Computed values

When ordered Rb1.5K0.5RuO4 in P-3m1 is calculated with DFT-r2SCAN, the electron density-of-states effective mass is 8.8 m_0, the 300 K effective density of conduction-band states NC is 6.6e+20 cm⁻³, the energy of the next same-spin conduction band above the lowest conduction band is 0.01 eV, the mh* is 23 m_0, the hole density-of-states effective mass is 16 m_0 and the valence-band effective DOS at 300 K is 1.6e+21 cm⁻³.

We ran DFT-r2SCAN on Hf3Pd4Sb4 in I-42m and found that its electron density-of-states effective mass is 0.41 m_0, its 300 K effective density of conduction-band states NC is 6.5e+18 cm⁻³, its energy offset of the second conduction band from the first is 0.10 eV, its mh* is 0.51 m_0, its hole density-of-states effective mass is 1.1 m_0 and its valence-band effective DOS at 300 K is 3e+19 cm⁻³.

We ran r2SCAN+rVV10 on C5H4Cl2N2O in Pna21 and found that its electron density-of-states effective mass is 11 m_0, its 300 K effective density of conduction-band states NC is 9.8e+20 cm⁻³, its energy offset of the second conduction band from the first is 0.00 eV, its mh* is 5.4 m_0, its hole density-of-states effective mass is 10 m_0 and its valence-band effective DOS at 300 K is 8.4e+20 cm⁻³.

We ran DFT-r2SCAN on Ba7Ti2Nb4O21 in R-3m and found that its electron density-of-states effective mass is 2.2 m_0, its 300 K effective density of conduction-band states NC is 8.3e+19 cm⁻³, its energy offset of the second conduction band from the first is 0.00 eV, its mh* is 4.3 m_0, its hole density-of-states effective mass is 5.4 m_0 and its valence-band effective DOS at 300 K is 3.2e+20 cm⁻³.

We ran r2SCAN+U+rVV10 on FeCl2F2 in Cmmm and found that its electron density-of-states effective mass is 7.4 m_0, its 300 K effective density of conduction-band states NC is 5.1e+20 cm⁻³, its energy of the next same-spin conduction band above the lowest conduction band is 0.13 eV, its mh* is 0.44 m_0, its hole density-of-states effective mass is 6.4 m_0 and its valence-band effective DOS at 300 K is 4e+20 cm⁻³.

We ran r2SCAN+rVV10 on stannite Cu2HgSiTe4 and found that its electron density-of-states effective mass is 0.25 m_0, its 300 K effective density of conduction-band states NC is 3.2e+18 cm⁻³, its energy offset of the second conduction band from the first is 1.20 eV, its mh* is 0.46 m_0, its hole density-of-states effective mass is 1.0 m_0 and its valence-band effective DOS at 300 K is 2.6e+19 cm⁻³.

We ran r2SCAN+rVV10 on LiNpBr6 in R-3 and found that its electron density-of-states effective mass is 9.6 m_0, its 300 K effective density of conduction-band states NC is 7.5e+20 cm⁻³, its energy of the next same-spin conduction band above the lowest conduction band is 0.00 eV, its mh* is 8.9 m_0, its hole density-of-states effective mass is 9.0 m_0 and its valence-band effective DOS at 300 K is 6.8e+20 cm⁻³.

When Dy3ONS2 in C2/m is calculated with DFT-r2SCAN, the electron density-of-states effective mass is 1.6 m_0, the 300 K effective density of conduction-band states NC is 5.1e+19 cm⁻³, the energy offset of the second conduction band from the first is 0.25 eV, the mh* is 1.2 m_0, the hole density-of-states effective mass is 2.1 m_0 and the valence-band effective DOS at 300 K is 7.9e+19 cm⁻³.

When NaRaTiNbO6 in F-43m is calculated with DFT-r2SCAN, the electron density-of-states effective mass is 2.7 m_0, the 300 K effective density of conduction-band states NC is 1.1e+20 cm⁻³, the energy offset of the second conduction band from the first is 0.00 eV, the mh* is 2.2 m_0, the hole density-of-states effective mass is 9.6 m_0 and the valence-band effective DOS at 300 K is 7.5e+20 cm⁻³.

When FrUSe3 in Pm-3m is calculated with r2SCAN+rVV10, the electron density-of-states effective mass is 7.8 m_0, the 300 K effective density of conduction-band states NC is 5.5e+20 cm⁻³, the energy of the next same-spin conduction band above the lowest conduction band is 0.00 eV, the mh* is 0.50 m_0, the hole density-of-states effective mass is 2.6 m_0 and the valence-band effective DOS at 300 K is 1.1e+20 cm⁻³.

We ran DFT-r2SCAN on Ag3SF in R3 and found that its electron density-of-states effective mass is 0.31 m_0, its 300 K effective density of conduction-band states NC is 4.2e+18 cm⁻³, its energy offset of the second conduction band from the first is 3.13 eV, its mh* is 1.4 m_0, its hole density-of-states effective mass is 5.4 m_0 and its valence-band effective DOS at 300 K is 3.1e+20 cm⁻³.

When Mg4GeSe6 in Cc is calculated with r2SCAN+rVV10, the electron density-of-states effective mass is 0.27 m_0, the 300 K effective density of conduction-band states NC is 3.4e+18 cm⁻³, the energy offset of the second conduction band from the first is 0.91 eV, the mh* is 0.89 m_0, the hole density-of-states effective mass is 1.1 m_0 and the valence-band effective DOS at 300 K is 3.1e+19 cm⁻³.

When Sr3Ga2O5Cl2 in P212121 is calculated with DFT-r2SCAN, the electron density-of-states effective mass is 0.40 m_0, the 300 K effective density of conduction-band states NC is 6.3e+18 cm⁻³, the energy offset of the second conduction band from the first is 1.44 eV, the mh* is 14 m_0, the hole density-of-states effective mass is 10 m_0 and the valence-band effective DOS at 300 K is 8.3e+20 cm⁻³.

We ran DFT-r2SCAN on ordered Mg2.5Zn0.5N2 in Pmmn and found that its electron density-of-states effective mass is 0.19 m_0, its 300 K effective density of conduction-band states NC is 2.1e+18 cm⁻³, its energy offset of the second conduction band from the first is 1.25 eV, its mh* is 1.2 m_0, its hole density-of-states effective mass is 3.1 m_0 and its valence-band effective DOS at 300 K is 1.4e+20 cm⁻³.

We ran r2SCAN+rVV10 on LaAgSnSe3 in P21/m and found that its electron density-of-states effective mass is 1.0 m_0, its 300 K effective density of conduction-band states NC is 2.6e+19 cm⁻³, its energy offset of the second conduction band from the first is 0.02 eV, its mh* is 0.47 m_0, its hole density-of-states effective mass is 0.74 m_0 and its valence-band effective DOS at 300 K is 1.6e+19 cm⁻³.

We ran r2SCAN+U+rVV10 on CsBiMn2Br8 in R32 and found that its electron density-of-states effective mass is 7.9 m_0, its 300 K effective density of conduction-band states NC is 5.6e+20 cm⁻³, its energy of the next same-spin conduction band above the lowest conduction band is 0.01 eV, its mh* is 6.5 m_0, its hole density-of-states effective mass is 9.2 m_0 and its valence-band effective DOS at 300 K is 7e+20 cm⁻³.

When Fr2VAs2 in Ibam is calculated with r2SCAN+rVV10, the electron density-of-states effective mass is 0.95 m_0, the 300 K effective density of conduction-band states NC is 2.3e+19 cm⁻³, the energy of the next same-spin conduction band above the lowest conduction band is 0.73 eV, the mh* is 0.28 m_0, the hole density-of-states effective mass is 2.1 m_0 and the valence-band effective DOS at 300 K is 7.8e+19 cm⁻³.

When AgAlGeO4 in I-4 is calculated with DFT-r2SCAN, the electron density-of-states effective mass is 0.41 m_0, the 300 K effective density of conduction-band states NC is 6.5e+18 cm⁻³, the energy offset of the second conduction band from the first is 4.73 eV, the mh* is 4.5 m_0, the hole density-of-states effective mass is 15 m_0 and the valence-band effective DOS at 300 K is 1.4e+21 cm⁻³.

When Cs4MnAs2Cl12 in R-3m is calculated with r2SCAN+U+rVV10, the electron density-of-states effective mass is 1.4 m_0, the 300 K effective density of conduction-band states NC is 4.4e+19 cm⁻³, the energy of the next same-spin conduction band above the lowest conduction band is 0.12 eV, the mh* is 2.0 m_0, the hole density-of-states effective mass is 3.7 m_0 and the valence-band effective DOS at 300 K is 1.8e+20 cm⁻³.

When Na2Hg3S4 in Pbca is calculated with DFT-r2SCAN, the electron density-of-states effective mass is 0.51 m_0, the 300 K effective density of conduction-band states NC is 9.1e+18 cm⁻³, the energy offset of the second conduction band from the first is 0.43 eV, the mh* is 1.4 m_0, the hole density-of-states effective mass is 3.4 m_0 and the valence-band effective DOS at 300 K is 1.6e+20 cm⁻³.

When CeGe2O6 in C2/c is calculated with DFT-r2SCAN, the electron density-of-states effective mass is 38 m_0, the 300 K effective density of conduction-band states NC is 5.9e+21 cm⁻³, the energy offset of the second conduction band from the first is 0.00 eV, the mh* is 11 m_0, the hole density-of-states effective mass is 16 m_0 and the valence-band effective DOS at 300 K is 1.6e+21 cm⁻³.

When BaPtNpO6 in P312 is calculated with DFT-r2SCAN, the electron density-of-states effective mass is 14 m_0, the 300 K effective density of conduction-band states NC is 1.3e+21 cm⁻³, the energy of the next same-spin conduction band above the lowest conduction band is 0.00 eV, the separation between Ec↑ and Ec↓ is 0.09 eV, the mh* is 2.9 m_0 and the hole density-of-states effective mass is 3.6 m_0.

We ran DFT-r2SCAN on Ag2MoO5 in C2/c and found that its electron density-of-states effective mass is 10 m_0, its 300 K effective density of conduction-band states NC is 8.2e+20 cm⁻³, its energy of the next same-spin conduction band above the lowest conduction band is 0.01 eV, its mh* is 1.2 m_0, its hole density-of-states effective mass is 2.8 m_0 and its valence-band effective DOS at 300 K is 1.2e+20 cm⁻³.

When CaAcAsH2 in Cmcm is calculated with DFT-r2SCAN, the electron density-of-states effective mass is 0.57 m_0, the 300 K effective density of conduction-band states NC is 1.1e+19 cm⁻³, the energy offset of the second conduction band from the first is 0.55 eV, the mh* is 0.29 m_0, the hole density-of-states effective mass is 0.41 m_0 and the valence-band effective DOS at 300 K is 6.6e+18 cm⁻³.

We ran r2SCAN+rVV10 on C7H10Al3FNO12P3 in P-1 and found that its electron density-of-states effective mass is 16 m_0, its 300 K effective density of conduction-band states NC is 1.6e+21 cm⁻³, its energy offset of the second conduction band from the first is 0.15 eV, its hole density-of-states effective mass is 18 m_0, its valence-band effective DOS at 300 K is 1.9e+21 cm⁻³ and its splitting of the top two valence bands is 0.00 eV.

When CaY2H8 in Immm is calculated with DFT-r2SCAN, the electron density-of-states effective mass is 1.3 m_0, the 300 K effective density of conduction-band states NC is 3.9e+19 cm⁻³, the energy offset of the second conduction band from the first is 1.98 eV, the mh* is 0.22 m_0, the hole density-of-states effective mass is 0.41 m_0 and the valence-band effective DOS at 300 K is 6.5e+18 cm⁻³.

When K5TcO6 in C2/m is calculated with DFT-r2SCAN, the electron density-of-states effective mass is 3.9 m_0, the 300 K effective density of conduction-band states NC is 2e+20 cm⁻³, the energy offset of the second conduction band from the first is 0.06 eV, the mh* is 10 m_0, the hole density-of-states effective mass is 19 m_0 and the valence-band effective DOS at 300 K is 2.2e+21 cm⁻³.

We ran DFT-r2SCAN on Bi2Ge3O9 in P63/m and found that its electron density-of-states effective mass is 0.90 m_0, its 300 K effective density of conduction-band states NC is 2.2e+19 cm⁻³, its energy offset of the second conduction band from the first is 0.65 eV, its mh* is 1.7 m_0, its hole density-of-states effective mass is 1.7 m_0 and its valence-band effective DOS at 300 K is 5.3e+19 cm⁻³.

We ran DFT-r2SCAN on YVRh2Bi2 in Pmn21 and found that its electron density-of-states effective mass is 3.5 m_0, its 300 K effective density of conduction-band states NC is 1.7e+20 cm⁻³, its energy offset of the second conduction band from the first is 0.00 eV, its mh* is 1.0 m_0, its hole density-of-states effective mass is 1.5 m_0 and its valence-band effective DOS at 300 K is 4.8e+19 cm⁻³.

When PuHBr2 in R3m is calculated with r2SCAN+rVV10, the electron density-of-states effective mass is 22 m_0, the 300 K effective density of conduction-band states NC is 2.6e+21 cm⁻³, the energy of the next same-spin conduction band above the lowest conduction band is 0.00 eV, the separation between Ec↑ and Ec↓ is 0.01 eV, the hole density-of-states effective mass is 20 m_0 and the valence-band effective DOS at 300 K is 2.2e+21 cm⁻³.

When SrCaMgAsP in Cmc21 is calculated with r2SCAN+rVV10, the electron density-of-states effective mass is 0.50 m_0, the 300 K effective density of conduction-band states NC is 8.8e+18 cm⁻³, the energy offset of the second conduction band from the first is 1.08 eV, the mh* is 0.64 m_0, the hole density-of-states effective mass is 0.96 m_0 and the valence-band effective DOS at 300 K is 2.4e+19 cm⁻³.

We ran r2SCAN+U on La4CoO8 in Cmmm and found that its electron density-of-states effective mass is 2.2 m_0, its 300 K effective density of conduction-band states NC is 7.9e+19 cm⁻³, its energy of the next same-spin conduction band above the lowest conduction band is 1.34 eV, its separation between Ec↑ and Ec↓ is 0.16 eV, its mh* is 3.8 m_0 and its hole density-of-states effective mass is 2.4 m_0.